Calculated properties

crystal & symmetry & case & method & remark & result \\
\hline
SiO$_{2}$(101) (α-cristobalite, 4.9 single silanols/nm²) & - & band of the umbrella of CH3 bonded to C (2 modes per cell) at the reacting site after the step O-HfCl3* + iPrOH → O-HfCl2(OiPr)* + HCl (earlier: HfCl4 binds at O-H and loses Cl as HCl), 1.6 nm² per periodic cell & rev-vdW-DF2 & such values missed their lab check in r2SCAN+rVV10; the product may have lower forms & harmonic vibrational frequency (intensity-weighted average) 1351 cm⁻¹ \\
amorphous In-Ga oxide (In:Ga = 1:5) & - & O atom (bonded to 1 In and 3 Ga; to 3 Ga without the defect; 2.76 Å from the defect) at interstitial H (charge -1; as a hydroxyl; nearest metals In at 2.5 Å, Ga at 2.6 Å, Ga at 2.6 Å, In at 3.0 Å and Ga at 3.2 Å) & HSE06 on r²SCAN geometries & such values missed their lab check; a learned potential made the glass; metals trap two of the electrons, and in HSE06 such forms are almost never as stable as charge +1 & C_Q(¹⁷O) -3.43 MHz \\
c-silicon & - & N–Au complex (NSi–AuSi), spin state with total moment 2 μB for defect charge 0 and 1 μB for defect charge -1 & DD-r²SCAN & the spin is unsure; such values missed their lab check & Franck–Condon relaxation energy in charge state 0 after a vertical transition from charge state -1 0.16 eV; Huang–Rhys factor S for relaxation in charge state 0 from the geometry of charge state -1 10; effective phonon energy ħΩ in charge state 0, along the 0/-1 configuration coordinate 16 meV; Franck–Condon relaxation energy in charge state -1 after a vertical transition from charge state 0 0.14 eV; Huang–Rhys factor S for relaxation in charge state -1 from the geometry of charge state 0 9.7; effective phonon energy ħΩ in charge state -1, along the 0/-1 configuration coordinate 15 meV \\
rutile stannic oxide & P4$_{2}$/mnm, tetragonal & Os at the Sn position (OsSn), charge +1, spin 3/2, about D2h symmetry, nucleus: Sn with 6 O at 2.05 to 2.13 Å, 3.74 Å from the atom with the most spin, mean of 4 alike & hybrid DFT (HSE06) & - & N↑ − N↓ in the atom's Voronoi cell 0.003 electrons; s-orbital spin population in the atom's PAW sphere 0.001 electrons; PAW-sphere p spin population of the atom 0.001 electrons; integrated d spin density inside the atomic PAW sphere 0.001 electrons; f-orbital spin population in the atom's PAW sphere 0.001 electrons \\
alpha-TeO2 & P41212 & Pd on Te's site & DFT (r2SCAN) & this charge state isn't settled & Q$_{Bader}$(Pd), q = -3 0.63 e; Q$_{Bader}$(Pd), q = -4 0.27 e \\
the aqueous cleavage of the Si-O bond of Si(OSiH3)2(O⁻)-OSiH3 (a cluster model of SiO2 in an alkali) by OH⁻ & - & 3 further explicit waters, etchant at 1 mol/L, associative path & ωB97M-V/SMD//B3LYP-D4 & this method missed its lab check; continuum solvation is poor at so high a charge & Gibbs free energy of association of the separated reactants into the reactant complex at 25 °C 25.2 kJ/mol; Gibbs free energy difference ΔG at 25 °C of transition state 1 (Si-O formation accompanied by H transfer) with respect to the sum of the isolated reactants 77.3 kJ/mol; free energy of the adduct intermediate relative to the isolated reactants at 25 °C 33.4 kJ/mol; Gibbs free energy of TS2 (Si–O bond cleavage) relative to the separated reactants at 25 °C 45.1 kJ/mol; ΔG of the product complex vs. separated reactants (25 °C) -8.5 kJ/mol \\
titanium monosilicide & Pnma, orthorhombic & one extra Ti atom, kick-out configuration on an Si site & r²SCAN + defect scattering theory & not checked against measurements; only the initial slope, as a whole at.% may add far less; less reliable, as a host atom has left its site; it's magnetic in only some functionals & direction-averaged residual resistivity per atomic percent in the dilute limit 106 μΩ cm per at.%; a-axis residual resistivity per atomic percent in the dilute limit 109 μΩ cm per at.%; specific residual resistivity along the b axis (dilute limit) 106 μΩ cm per at.%; Δρ$_{0}$,c per at.% in the dilute limit 104 μΩ cm per at.% \\
Ir(111)/wz-Al$_{0.86}$Sc$_{0.14}$N(0001)/Ir(111) heterostructure under short-circuit conditions & - & single-domain film of 8 cation layers, minority cations ordered in zigzag chains, sharp interfaces, fcc Ir electrodes strained to the film lattice & TASK on r²SCAN+rVV10 geometries & the same calculation in HSE06 missed its lab check & φ$_{Bn}$ at the interface where P points from the electrode into the film 2.68 eV; Schottky barrier for electrons Φ$_{Bn}$ (P toward the contact) 2.98 eV; hole SBH at the interface on the tail side of the polarization vector 1.88 eV; φ$_{Bp}$ at the interface where P points from the film into the electrode 1.58 eV \\
S(O)$_{2}$(OH)(OOH) + SiH(SiH$_{3}$)$_{2}$(OSiH$_{3}$) → H$_{2}$SO$_{4}$ + Si(OH)(SiH$_{3}$)$_{2}$(OSiH$_{3}$) (in water) & - & un-ionized molecules at 1 M in pure water, without explicit solvation & LC-ωPBE-D3(BJ)/SMD//B3LYP-D4 & checked against only a few measurements & reaction free energy at 25 °C -456.7 kJ/mol \\
beta-silicon nitride & P6$_{3}$/m, hexagonal & Ge–B complex (GeSi–BSi), charge 0, spin 1/2, about Cs symmetry, nucleus: Si with 4 N at 1.73 to 1.76 Å, 3.22 Å from the atom with the most spin, mean of 2 alike & r²SCAN on HSE06 geometries & - & N↑ − N↓ in the atom's Voronoi cell 0.000 electrons \\
amorphous Ga-Zn-O with Ga:Zn = 5:1 & - & O atom (neighbours Ga at 1.82 Å (which has 3 O), Zn at 1.93 Å (5 O), Ga at 2.00 Å (5 O); 3.63 Å from the defect) at an O vacancy holding one H (charge 0; as H on metal; the missing O was bonded to 3 Ga; nearest metals Ga at 1.8 Å, Ga at 1.9 Å, Ga at 2.5 Å, Ga at 3.0 Å and Zn at 3.0 Å) & HSE06 on r²SCAN geometries & a learned potential made the glass; this form is never the stable one in HSE06 & s-orbital spin population in the atom's PAW sphere 0.004 electrons; atomic p spin population (PAW sphere) 0.050 electrons \\
a single Re adatom on Cu(110) & - & - & transition-state theory on PBEsol with r²SCAN+rVV10's prefactor & the same calculation in r2SCAN+rVV10 missed its lab check on barriers; the adatom is metastable, as it's lower once it enters or rearranges the surface; functionals disagree on its spin & Γ$_{hop}$ per path in the second easiest direction at 25 °C 1.2e-23 s⁻¹; Γ$_{hop}$ per path in the second easiest direction at 100 °C 1.6e-16 s⁻¹; Γ$_{hop}$ per path in the second easiest direction at 250 °C 2.1e-08 s⁻¹; Γ$_{hop}$ per path in the second easiest direction at 400 °C 0.00068 s⁻¹ \\